Calculated properties

According to rev-vdW-DF2, the elementary step CH3CH(CH3)OH* ⟶ CH3CH(CH3)O* + H* on a Ru(0001) surface precovered with 2,4-dimethylpentadienyl (C7H11) at 1.3 nm⁻² (1.59 nm² cell, dmpd: 2,4-dimethylpentadienyl) (remark: this method missed its lab check on clean surfaces' barriers; any barrier to entering the layer is left out) has an energy of the transition state relative to the gas-phase reactant of -0.19 eV.

According to r²SCAN, Lu on Hf's site next to interstitial Li in monoclinic HfO2 [P21/c] (charge 0, atom: Li with 5 O at 1.81 to 2.19 Å, 2 Hf at 2.44 to 2.83 Å and 1 Lu at 2.59 Å, part of the defect) has a Bader charge of Li (ground state) of 0.83 e.

According to r2SCAN+rVV10//rev-vdW-DF2, the reaction SiBr* + H* → HBr* + Si* on Si-terminated Mo5Si3(110) (remark: the same calculation in rev-vdW-DF2 missed its lab check) has an activation barrier from the separately adsorbed reactants of 2.14 eV.

At the r²SCAN level, an In atom (bonded to 6 O; 3.73 Å from the defect) at an O vacancy holding two H (charge +2; as one H on metal and a hydroxyl; the missing O was bonded to 2 In and 1 Zn; nearest metals Zn at 1.8 Å, In at 2.2 Å, In at 2.5 Å, In at 3.4 Å and In at 3.4 Å) in amorphous In-Zn oxide (In:Zn = 5:1) (remark: not checked against measurements; a learned potential made the glass; without the cell's charged background, about 0.2 eV higher per unit of positive charge; with the core hole its sign may differ) shows an initial-state In 1s binding-energy shift (relative to its element's mean in the defect-free film) of -0.03 eV and an initial-state In 1s binding-energy shift (relative to the same atom without the defect) of 0.08 eV.

At the PBEsol level, lanthanum- and scandium-doped Pca2_1 ZrO2 with the two dopants on 3.12% and 3.12% of the cation sites respectively and 1.56% of the O sites vacant for charge compensation (stress-free, one quasi-random Zr30LaScO63 cell, uniform polarization reversal through the tetragonal structure) (remark: not checked against measurements) shows a switching barrier of 33.2 meV per formula unit, an energy of the reversed state relative to the start, with the dopants left in place of 19.9 meV per formula unit and a spontaneous polarization (half the charge switched along c) of 48.7 μC/cm².

According to HISS, 2 H at a regular Si–Si bond near the interface of SiO2 on Si0.5Ge0.5(001) held at the Si lattice constant by strain (1.6 Å into the Si0.5Ge0.5 from interface 1) (remark: one site in one model; one charge is only metastable; the passivant doesn't stay bonded at the defect; includes a wider rearrangement of the stack; its depth differs with its charge; the same calculation in HSE06 missed its lab check) has a transition level above valence band of Si0.5Ge0.5 (+2/0) of -1.12 eV.

At the PBEsol on HSE06 geometries level, silver incorporated on the germanium sublattice (Ag_Ge) in rutile GeO2 [P42/mnm] (charge -1, spin 1, about D2h symmetry, nucleus: O with 2 Ge at 1.82 Å and 1 Ag at 2.04 Å, 2.04 Å from the atom with the most spin, mean of 2 alike) shows an isotropic ¹⁷O hyperfine coupling a of -56.2 MHz, an axial ¹⁷O hyperfine coupling b (A∥ = a + 2b) of -10.9 MHz, a quadrupole coupling eQVzz/h of ¹⁷O of 8.12 MHz and a net spin on the atom (in its Voronoi cell) of 0.134 electrons.

At the HSE06 level, the O-site N dopant in amorphous InGaZnO (In/Ga/Zn = 3/1/2) (at an O site originally bonded to Zn at 1.93 Å, In at 2.17 Å, Zn at 2.22 Å, In at 2.26 Å) (remark: a learned potential made the glass; not checked against measurements, and a related check on crystals missed; a single hole may be bound too weakly; one site in one model; includes a lasting rearrangement of the glass) shows an effective correlation energy U of 0.02 eV.

At the r2SCAN+rVV10 level, polar orthorhombic (Pca21) ZrO2 with Gd on 12.5% of the cation sites and F on 6.25% of the anion sites (stress-free, one quasi-random Zr28Gd4O60F4 cell, uniform polarization reversal with the polar and spacer layers swapping roles) (remark: not checked against measurements) shows a switching barrier of 78.7 meV per formula unit, an energy of the reversed state relative to the start, with the dopants left in place of 65.0 meV per formula unit and a spontaneous polarization (half the charge switched along c) of 48.3 μC/cm².

At the optB86b-vdW on r2SCAN geometries level, an antimony interstitial defect (Sb_i) in MoSi2 [I4/mmm] (remark: not checked against measurements; may not be converged with the cell's size; it pushes an atom of Si off its site) shows a solution energy (against bulk Sb) of 7.15 eV.

According to PBEsol on HSE06 geometries, Li on Ga's site next to interstitial Be in wurtzite GaN [P63mc] (charge +1, spin 1/2, about Cs symmetry, nucleus: Ga with 4 N at 1.94 to 1.95 Å, 4.73 Å from the atom with the most spin, mean of 2 alike) has a quadrupole coupling eQVzz/h of ⁶⁹Ga of -2.37 MHz and a net spin on the atom (in its Voronoi cell) of 0.002 electrons.

At the optB88-vdW//rev-vdW-DF2 level, the CH3CH2CH3* → CH3CHCH3* + H* step on a η2-CuAl(001) slab with Al/Cu termination, Miller indices referred to axes b < c < a (remark: the same calculation in rev-vdW-DF2 missed its lab check) shows an activation barrier from the adsorbed reactant of 1.33 eV and an energy of the transition state relative to the gas-phase reactant of 0.96 eV.

At the transition-state theory on ωB97M-V//r2SCAN+rVV10 level, the reaction H* + H* → H2(g) (recombinative desorption) at two bonded surface atoms (In-H and Sb-H) on otherwise clean InSb(110) surface (1.80 nm² cell) (remark: r2SCAN+rVV10 missed its lab check on barriers) shows a log10 of the rate constant of crossing the barrier in s⁻¹ (300 °C) of 0.7, a log10 of the rate constant of crossing the barrier in s⁻¹ (400 °C) of 2.5 and a log10 of the rate constant of crossing the barrier in s⁻¹ (500 °C) of 3.9.

At the r2SCAN+rVV10 level, one CO molecule in amorphous phase of As2Se3 (at one cell's bottleneck, centred 2.27 Å from the nearest atom of the undisturbed glass, closest contact C to As 2.84 Å) (remark: a learned potential made the glass; one of the path's saddles is unconfirmed, so the barrier may be too low; a lower path may be missing) shows a length of the hop over the barrier of 3.3 Å, a largest net move of an atom of the glass in the hop over the barrier of 0.8 Å, a barrier of that single hop from its shallower side (at coarser settings) of 0.05 eV and a barrier of that single hop from its deeper side (at coarser settings) of 0.16 eV.

According to ωB97M-V/SMD//B3LYP-D4, the reaction of the SiGe model cluster SiH2(OH)-GeH3 with HF2⁻ and NH4⁺ in water that breaks the Si–Ge bond (3 further explicit waters, etchant at 1 mol/L, its parts already together, associative path) (remark: this method missed its lab check; ωB97M-V's barriers for Ge and SiGe are far above those from measured etch rates) has a gas-phase electronic part of the Gibbs energy barrier at 25 °C of 53.9 kJ/mol, a continuum solvation part of the Gibbs energy barrier at 25 °C of -47.9 kJ/mol, a zero-point part of the Gibbs energy barrier at 25 °C of 0.8 kJ/mol, a thermal enthalpy part of the Gibbs energy barrier at 25 °C of -1.0 kJ/mol and an entropic (-TΔS) part of the Gibbs energy barrier at 25 °C of 51.5 kJ/mol.

At the HISS level, an Al vacancy near the interface of Al2O3 on Al0.25Ga0.75N(0001) (3.4 Å into the Al0.25Ga0.75N from interface 1, the Ga face, (0001), of Al0.25Ga0.75N against Al2O3, at a site bonded to 4 N) (remark: one site in one model; the defect moves or rebonds away from this site; a broken-symmetry spin state; the same calculation in HSE06 missed its lab check) shows an effective correlation energy U (charge +2) of -0.72 eV and an effective correlation energy U (charge +1) of 0.98 eV.

At the PBEsol ΔSCF on HSE06 geometries level, a Hf atom (bonded to 4 O at 1.99 to 2.30 Å and 1 Hf at 3.37 Å; 1.8 Å from the defect's centre; 4.6 Å into the amorphous HfO2 from the SiO2/HfO2 interface nearest the channel's upper face) at an O vacancy (charge 0; 4.5 Å into the amorphous HfO2 from the SiO2/HfO2 interface nearest the channel's upper face) in a stack of HfO2/SiO2 on a (001)-oriented silicon substrate (remark: atoms' shifts narrowly missed their lab check; one small model of the interface; without the defect, a final state kept from drawing electrons into an empty level; a final state kept from drawing electrons into an empty level; the frozen core made Hf's shifts 21% too large in test molecules) shows a core-level Hf 4f binding-energy shift (relative to the same atom without the defect) of -0.80 eV, an initial-state part of the Hf 4f shift (relative to the same atom without the defect) of -0.45 eV and a final-state (screening) part of the Hf 4f shift (relative to the same atom without the defect) of -0.35 eV.

At the HSE06-D3(BJ) on r2SCAN+rVV10 geometries level, one S atom on freestanding h-BN monolayer with a V_B defect having its 3 rim sites occupied by substitutional O (where it lands) shows a calculated gap between the filled and empty levels at Γ (in a periodic sheet of 71 atoms) of 4.51 eV.

At the rev-vdW-DF2 level, the breakup of surface-bound SiBrCl into an adsorbed SiCl fragment and one bromine adatom on the scandium/silicon-terminated (010) face of ScSi (c the shortest axis, b the longest) (remark: not checked against measurements; a bond is so stretched that an adsorbate may be little more than its pieces) shows a reaction energy (each species adsorbed separately) of -1.17 eV.

At the DD-r2SCAN level, an yttrium–strontium defect pair (Y_Hf–Sr_Hf) in ZrHfO4 [Pc] (an ordered alloy, in its lowest form at each charge) (remark: not checked against measurements) shows a relaxation volume (charge -1, Fermi level at the valence band top) of 20.4 Å³, a relaxation volume (charge -1, Fermi level at the conduction band bottom) of 18.3 Å³, a slope of the formation energy with tensile biaxial strain in the (001) plane (charge -1, Fermi level at the valence band top) of -331 meV/% and a slope of the formation energy with tensile strain under uniaxial stress along [100] (charge -1, Fermi level at the valence band top) of -109 meV/%.

According to rev-vdW-DF2//r2SCAN+rVV10, the etch step *Ga + *OH + HCl(g) + H2O(g) → *Ga-Cl + H2O(g) + H2O(g) (HCl turning OH into H2O, with H2O as the proton's relay) on GaAs(110) with one OH on each top Ga and one H on each top As (1.35 nm² cell) (remark: not checked against measurements; the surface is metastable, as it has a lower form) has a co-adsorption energy of both molecules before reaction (negative if bound) of -1.08 eV, a reaction energy (from the separated reactants to the separated products) of -0.52 eV, a reaction energy (from the separated reactants to the separated products, at the best site found) of -0.77 eV and a reaction energy (from the separated reactants to the adsorbed products, before desorption) of -1.77 eV.

According to PBEsol, migration of the iron interstitial in bixbyite Y2O3 (path: the lowest for long-range travel, charge 0) (remark: not checked against measurements) has a migration barrier of 0.91 eV.

According to r2SCAN on r2SCAN+rVV10 geometries, a surface O atom (bonded to H and 2 Sn; level with the adsorbate-free surface's top heavy atom) beside reacted acetylacetone (enol) (split into C5H7O2 (on Sn) and H (on O)) on clean rutile SnO2(110) (coverage 0.78 per nm²) (remark: other products may be lower) has a Bader charge of O (ground state) of -1.28 e and a Bader charge of O (with the core hole, counting its charge) of -0.84 e.

At the RPBE on rescaled r2SCAN geometries level, a freestanding 0.87-nm-thick (111)-oriented thin film of TiSi2 [Fddd] (with a the shortest axis and c the longest, 14 atomic layers, both faces Si-terminated and cut 0.28 Å above the next Si layer, with 4.4 H atoms/nm² adsorbed in an ordered layer on the top face, 300 K, current along [10-1]) (remark: not checked against measurements) shows a ballistic conductance per width of 3.86 G₀/nm, a ballistic conductance per cross-sectional area of 0.341 ×10¹⁵ S/m², a ratio to the bulk's ballistic conductance per area of 0.592 and a ratio to the bulk's conductivity (at the same constant relaxation time) of 0.362.

According to r2SCAN with a full core hole, an O atom (neighbours In at 2.12 Å (which has 6 O), In at 2.14 Å (5 O), In at 2.17 Å (6 O), In at 2.29 Å (6 O)) in amorphous 4:1:1 indium-gallium-zinc oxide (defect-free, quenched sample 5, 1 eV broadening, energy scale calibrated to ZnO's measured peak) (remark: not checked against measurements; a learned potential made the glass) has a peak cross-section of the O K-edge absorption (1st of 3 peaks) of 1.11 Mb, a peak cross-section of the O K-edge absorption (2nd of 3 peaks) of 0.82 Mb and a peak cross-section of the O K-edge absorption (3rd of 3 peaks) of 0.93 Mb.

At the r²SCAN level, the 15 O atoms (those within 4 Å of the defect) at an O vacancy holding one H (charge -1; as H on metal; the missing O was bonded to 2 In and 2 Zn; nearest metals Zn at 1.8 Å, In at 1.8 Å, Zn at 2.3 Å, In at 2.3 Å and Zn at 3.3 Å) in amorphous In-Zn oxide (In:Zn = 2:1) (remark: not checked against measurements; a learned potential made the glass; the structure isn't a minimum in HSE06; it may ionize in a larger cell; metals trap two of the electrons, and in HSE06 such forms are almost never as stable as charge +1; without the cell's charged background, about 0.2 eV higher per unit of positive charge) shows a mean initial-state O 1s binding-energy shift (relative to the same atoms without the defect) of -0.01 eV.

At the r2SCAN with HSE06 band edges level, lead incorporated on the aluminum sublattice (Pb_Al) in Al3YN4 [Cm] (an ordered alloy, on the 2a site with 4 N neighbours at a mean 1.96 Å, with the pure elements as reservoirs) (remark: not checked against measurements) shows a formation energy with Fermi level in mid gap of 4.66 eV and a most stable charge with Fermi level in mid gap of 1 e.

According to HSE06, Si on Ga's site with added H near the interface of Al2O3 on GaN(0001) (6.1 Å into the GaN from interface 1, the Ga face, (0001), of GaN against Al2O3) (remark: one site in one model; shallow levels aren't counted; the passivant doesn't stay bonded at the defect) has a stable charge with the Fermi level at the VBM of GaN of 2 e and a stable charge with the Fermi level at the CBM of GaN of 0.00 e.

At the LAK on r2SCAN geometries level, an O atom (bonded to 1 In, 1 Ga and 2 Zn; to 1 In and 3 Zn without the defect; 3.43 Å from the defect) at an O vacancy (charge 0; the missing O was bonded to 4 Zn; nearest metals Zn at 1.6 Å, Zn at 1.6 Å, Zn at 1.7 Å, Zn at 2.1 Å and Ga at 3.5 Å) in amorphous In-Ga-Zn oxide (In:Ga:Zn = 5:1:6) (remark: such values missed their lab check; a learned potential made the glass) shows a quadrupole coupling C_Q of ¹⁷O of 2.34 MHz.

At the ωB97X-D3(BJ) level, the gas-phase abstraction Cu(iPr-amd) + Cl → Cu(CH3CH(CH3)NC(CH3)NC(CH3)CH3) + HCl (iPr-amd: N,N'-diisopropylacetamidinate) shows a reaction entropy at 298 K and 1 bar of 24.1 J/(mol K).

According to rev-vdW-DF2//r2SCAN+rVV10, the reaction Sc(NMe2)* + 2 F* → Sc vacancy + ScF2(NMe2)(g) at a top Sc atom (originally bonded to 6 F) on ScF3(100) (6-fold coordinated site) (1.62 nm² cell) (remark: not checked against measurements; includes a rearrangement of the surface; the vacancy's form may be peculiar to r2SCAN+rVV10) has a desorption energy of the etch product of 4.35 eV.

At the r²SCAN level, an O vacancy with added 2 Cl near the interface of SiO2 on Si(001) (model 2) (0.8 Å into the Si from interface 1) (remark: one site in one model; includes a wider rearrangement of the stack; not checked against measurements) shows a passivation reaction energy (negative if exothermic) exchanging atoms with Cl2 molecules (Fermi level at mid-gap of Si) of -3.03 eV and a passivation reaction energy (negative if exothermic) from 2 HCl, releasing H2 (Fermi level at mid-gap of Si) of -1.10 eV.